When GaAlBi2 (P3m1) is calculated with HSE06 hybrid DFT, the calculated band gap is 0.00 eV.